clean Si-Co-Si trilayer-terminated CoSi2(111), C atom (bonded to N and 3 C; C-N 1.49 Å, C-C 1.53 Å) of intact adsorbed SiH2(NHtBu)2, coverage 0.91 per nm²
functional: RPBE ΔSCF on r2SCAN+rVV10 geometries
remark: not checked against measurements; at best metastable, as a reacted form is lower; the hole is probably overscreened in this small cell
core-level C 1s binding-energy shift (relative to C bonded to N and 3 C in gaseous SiH2(NHtBu)2, after adding the adsorbate-free surface's work function): 0.02 eV

α-quartz silica, substitutional C impurity at the Si site neighboring a Li interstitial, charge -1, atom: C with 2 O at 1.33 to 1.36 Å, part of the defect
functional: HSE06 ΔSCF on r2SCAN geometries
remark: such values missed their lab check
C 1s XPS chemical shift vs. C on the Si site (q = 0): -5.43 eV

Ir(111), with a quarter layer of O in fcc hollows (2×2), C atom (bonded to 2 C and 2 Co) of intact adsorbed dicobalt hexacarbonyl tert-butylacetylene, coverage 0.98 per nm²
functional: r2SCAN ΔSCF on r2SCAN+rVV10 geometries
remark: not checked against measurements; at best metastable, as a reacted form is lower
core-level C 1s binding-energy shift (relative to C bonded to 2 C and 2 Co in gaseous CCTBA, after adding the adsorbate-free surface's work function): -0.62 eV
initial-state part of the C 1s shift (relative to C bonded to 2 C and 2 Co in gaseous CCTBA, after adding the adsorbate-free surface's work function): 1.36 eV
final-state (screening) part of the C 1s shift (relative to C bonded to 2 C and 2 Co in gaseous CCTBA, after adding the adsorbate-free surface's work function): -1.98 eV

bare Cu(111) surface, C atom (in C4H13AlN; bonded to 2 H, N and C) of reacted AlH3(NEtMe2) (split into C4H13AlN (on Cu) and H (on Cu)), coverage 1.14 per nm²
functional: PBEsol ΔSCF on r2SCAN+rVV10 geometries
remark: not checked against measurements; other products may be lower; the hole is probably overscreened in this small cell
core-level C 1s binding-energy shift (relative to C bonded to 2 H, N and C in gaseous AlH3(NEtMe2), after adding the adsorbate-free surface's work function): -0.85 eV

AlN(0001) with 75% NH2 and 25% NH3 on the top-layer Al sites, C atom (bonded to 3 H and Ga; one of 3 alike) of intact adsorbed GaMe3, coverage 1.00 per nm²
functional: PBEsol ΔSCF on r2SCAN+rVV10 geometries
remark: not checked against measurements; the slab has an unscreened polarization field
C 1s binding energy shift with respect to C bound to 3 H and one Ga in gaseous trimethylgallium: -2.14 eV

bare amorphous InGaZnO4, C atom (in C6H18N3Si; bonded to 3 H and N; C-N 1.45 Å; one of 5 alike) of reacted SiH(NMe2)3 (split into C6H18N3Si (on O and Zn) and H (on Ga)), coverage 0.86 per nm²
functional: PBEsol ΔSCF on r2SCAN+rVV10 geometries
remark: not checked against measurements; one small patch, and a learned potential made the glass; other products may be lower
C 1s core-electron binding energy shift (ΔCEBE) from C attached to 3 H and one N in gaseous (Me2N)3SiH: 0.54 eV

Mo(110) slab with a p(2×1) array of O adatoms in threefold-coordinated hollows (½ monolayer), C atom (bonded to 3 H and O) of intact adsorbed SiMe3(OMe), coverage 0.89 per nm²
functional: RPBE ΔSCF on r2SCAN+rVV10 geometries
remark: not checked against measurements; at best metastable, as a reacted form is lower
core-level C 1s binding-energy shift (relative to C bonded to 3 H and O in gaseous SiMe3(OMe), after adding the adsorbate-free surface's work function): -1.00 eV

hydroxylated monoclinic HfO2(001) surface (7.6 bridging OH/nm²), C atom (in C6H16HfN2; bonded to 3 H and C; one of 2 alike) of the adsorbed product of the step O-H* + O-Hf(NEtMe)3* → (O)2Hf(NEtMe)2* + HNEtMe (earlier: Hf(NEtMe)4 binds at O-H and loses NEtMe as HNEtMe), coverage 0.95 per nm²
functional: r2SCAN ΔSCF on r2SCAN+rVV10 geometries
remark: not checked against measurements; the product may have lower forms
C 1s BE shift referenced to C attached to 3 H and one C in TEMAHf vapor: -0.59 eV
initial-state part of the C 1s shift (relative to C bonded to 3 H and C in gaseous Hf(NEtMe)4): 0.33 eV
final-state (screening) part of the C 1s shift (relative to C bonded to 3 H and C in gaseous Hf(NEtMe)4): -0.92 eV

bare Al(111) surface, C atom (bonded to 3 H and C; one of 2 alike) of intact adsorbed acetylacetone (enol), coverage 0.91 per nm²
functional: r2SCAN ΔSCF on r2SCAN+rVV10 geometries
remark: not checked against measurements; the hole is probably overscreened in this small cell
core-level C 1s binding-energy shift (relative to C bonded to 3 H and C in gaseous Hacac, 1.50 Å from its heavy neighbour, after adding the adsorbate-free surface's work function): -1.54 eV
final-state (screening) part of the C 1s shift (relative to C bonded to 3 H and C in gaseous Hacac, 1.50 Å from its heavy neighbour, after adding the adsorbate-free surface's work function): -1.77 eV

Ru(0001), with a quarter layer of O in hcp hollows (2×2), C atom (bonded to 2 H, C and Ru) of intact adsorbed (2,4-dimethylpentadienyl)(ethylcyclopentadienyl)ruthenium, coverage 0.99 per nm²
functional: PBEsol ΔSCF on r2SCAN+rVV10 geometries
remark: not checked against measurements
core-level C 1s binding-energy shift (relative to C bonded to 2 H, C and Ru in gaseous Ru(EtCp)(dmpd), after adding the adsorbate-free surface's work function): 0.06 eV

Si(100)-(2×1) with the dangling bond of every dimer atom saturated by one H, C atom (in C5H6F3O2; bonded to 3 F and C) of reacted trifluoroacetylacetone (enol) (turned into C5H6F3O2 (with H from the slab, on Si)), coverage 0.85 per nm²
functional: r2SCAN ΔSCF on r2SCAN+rVV10 geometries
remark: not checked against measurements; other products may be lower
core-level C 1s binding-energy shift (relative to C bonded to 3 F and C in gaseous Htfac): -1.57 eV
initial-state part of the C 1s shift (relative to C bonded to 3 F and C in gaseous Htfac): -0.20 eV
final-state (screening) part of the C 1s shift (relative to C bonded to 3 F and C in gaseous Htfac): -1.37 eV

In2O3(111) (bixbyite, clean surface), C atom (in C5H7O2; bonded to H and 2 C) of reacted acetylacetone (enol) (split into C5H7O2 (on In) and H (on O)), coverage 0.56 per nm²
functional: HSE06 ΔSCF on r2SCAN+rVV10 geometries
remark: not checked against measurements; other products may be lower
ΔBE(C 1s) vs. C bonded to H and 2 C in Hacac(g): -0.59 eV

bare (110) face of RuAl, C atom (in C4H11NSi; bonded to 2 H, N and C; one of 2 alike) of reacted SiH3(NEt2) (split into C4H11NSi (on Al and Ru) and 2 × H (on Ru)), coverage 1.00 per nm²
functional: r2SCAN ΔSCF on r2SCAN+rVV10 geometries
remark: not checked against measurements; other products may be lower
core-level C 1s binding-energy shift (relative to C bonded to 2 H, N and C in gaseous SiH3(NEt2), after adding the adsorbate-free surface's work function): -1.23 eV
initial-state part of the C 1s shift (relative to C bonded to 2 H, N and C in gaseous SiH3(NEt2), after adding the adsorbate-free surface's work function): 1.04 eV
final-state (screening) part of the C 1s shift (relative to C bonded to 2 H, N and C in gaseous SiH3(NEt2), after adding the adsorbate-free surface's work function): -2.27 eV

a-Al2O3 (7.2 OH/nm²), C atom (in C2H4O; bonded to 3 H and C) of reacted MeCHO (bonded to the surface, from which H2O came loose), coverage 0.90 per nm²
functional: r2SCAN ΔSCF on r2SCAN+rVV10 geometries
remark: not checked against measurements; one small patch, and a learned potential made the glass; the surface is metastable, as it has a lower form; other products may be lower
core-level C 1s binding-energy shift (relative to C bonded to 3 H and C in gaseous MeCHO): -1.64 eV
initial-state part of the C 1s shift (relative to C bonded to 3 H and C in gaseous MeCHO): -0.48 eV
final-state (screening) part of the C 1s shift (relative to C bonded to 3 H and C in gaseous MeCHO): -1.16 eV

clean NiSi(010) surface (indexed in Pnma with b as the shortest axis), C atom (in CH3; bonded to 3 H, and to Si of the surface; 1.5 Å above the adsorbate-free surface's top heavy atom) of reacted GaMe3 (split into CH3Ga (on Ni and Si) and 2 × CH3 (on Si)), coverage 0.89 per nm²
functional: r2SCAN ΔSCF on r2SCAN+rVV10 geometries
remark: not checked against measurements; the thin slab distorts; the surface is metastable, as it has a lower form; other products may be lower
ΔEB(C 1s) relative to gas-phase TMGa (C bound to 3 H and Ga), with Φ of the adsorbate-free surface added to the adsorbate's EB: -1.15 eV
initial-state part of the C 1s shift (relative to C bonded to 3 H and Ga in gaseous GaMe3, after adding the adsorbate-free surface's work function): 1.39 eV
final-state (screening) part of the C 1s shift (relative to C bonded to 3 H and Ga in gaseous GaMe3, after adding the adsorbate-free surface's work function): -2.54 eV

clean C54-TiSi2(001) slab, C atom (bonded to 2 C and N; one of 2 alike) of intact adsorbed benzotriazole, coverage 0.64 per nm²
functional: RPBE ΔSCF on r2SCAN+rVV10 geometries
remark: not checked against measurements; the thin slab distorts; the surface is metastable, as it has a lower form
core-level C 1s binding-energy shift (relative to C bonded to N and 2 C in gaseous benzotriazole, 1.38, 1.40 and 1.41 Å from its heavy neighbours, after adding the adsorbate-free surface's work function): -1.76 eV

hydroxylated monoclinic ZrO2(-111), with 4.5 bridging OH per nm², C atom (bonded to H and 2 O, and to O of the surface) of intact adsorbed HCOOH, coverage 0.75 per nm²
functional: PBEsol ΔSCF on r2SCAN+rVV10 geometries
remark: not checked against measurements; at best metastable, as a reacted form is lower; a bond of the surface opens
C 1s core-electron binding energy shift (ΔCEBE) from C attached to H and 2 O in gaseous HCOOH: -2.03 eV

bare W(110) surface, C atom (in C8H13Pt; bonded to H, 2 C and Pt) of reacted Pt(MeCp)Me3 (split into C8H13Pt (on W) and CH3 (on W)), coverage 0.88 per nm²
functional: PBEsol ΔSCF on r2SCAN+rVV10 geometries
remark: not checked against measurements; other products may be lower
core-level C 1s binding-energy shift (relative to C bonded to H, 2 C and Pt in gaseous Pt(MeCp)Me3, 1.42, 1.43 and 2.33 Å from its heavy neighbours, after adding the adsorbate-free surface's work function): -0.75 eV

2H-molybdenum disulfide, substitutional C impurity at the S site neighboring a substitutional F impurity at the S site, 2H polytype, at the measured lattice, charge -1, atom: C with 3 Mo at 1.94 to 1.99 Å and 1 F at 2.51 Å, part of the defect
functional: r2SCAN ΔSCF
remark: such values missed their lab check
C 1s XPS chemical shift vs. C on the S site (q = -2): 0.78 eV
C 1s initial-state CLS vs. C_S (q = -2): 0.60 eV
final-state component of the C 1s CLS (vs. C_S with q = -2): 0.18 eV

bare (110) face of NiAl, C atom (in a molecule with no bond to the surface; bonded to 2 H and 2 C; one of 2 alike) of intact adsorbed Ru(EtCp)2, coverage 1.08 per nm²
functional: PBEsol ΔSCF on r2SCAN+rVV10 geometries
remark: not checked against measurements; the hole is probably overscreened in this small cell
core-level C 1s binding-energy shift (relative to C bonded to 2 H and 2 C in gaseous Ru(EtCp)2, after adding the adsorbate-free surface's work function): -0.38 eV

SiO2 on 4H-SiC(0001) and (000-1) (model 3), C atom (bonded to 1 O at 1.48 Å and 3 Si at 1.89 to 1.91 Å; 3.2 Å from the defect's centre; 0.8 Å into the 4H-SiC from the interface at the C face (000-1) of 4H-SiC) at a C dangling bond (backed by three Si) with added F (charge 0; at the interface at the C face (000-1) of 4H-SiC) in a stack
functional: PBEsol ΔSCF on HSE06 geometries
remark: atoms' shifts narrowly missed their lab check; one small model of the interface
C 1s core-level shift (CLS) referenced to the average binding energy inside the 4H-SiC with the defect absent: 1.64 eV
initial-state term of the C 1s XPS chemical shift, measured from the mean peak position within the 4H-SiC of the defect-free model: 1.41 eV
screening contribution to the C 1s binding-energy shift, referenced to the average peak position inside the 4H-SiC without the defect: 0.23 eV

TiN(111) with a mixed O/OH termination (O:OH = 2:1) filling all sites of the next N layer, C atom (in C6H18HfN3; bonded to 3 H and N; one of 6 alike) of the adsorbed product of the step O-H* + Hf(NMe2)4 → O-Hf(NMe2)3* + HNMe2, coverage 1.08 per nm²
functional: r2SCAN ΔSCF on r2SCAN+rVV10 geometries
remark: not checked against measurements; an idealized termination; the product may have lower forms; the hole is probably overscreened in this small cell
C 1s core-level shift (CLS) referenced to C with 3 H and one N as neighbors in the free Hf(NMe2)4 molecule, with the adsorbate-free substrate's work function added: -1.19 eV
final-state (screening) part of the C 1s shift (relative to C bonded to 3 H and N in gaseous Hf(NMe2)4, after adding the adsorbate-free surface's work function): -1.26 eV